First-principles data

GGA-PBEsol predicts that substitutional Pt on the Ni site (PtNi) in cubic TiNiSb (F-43m) (1 in 8) has a ΔE_sub of -0.21 eV.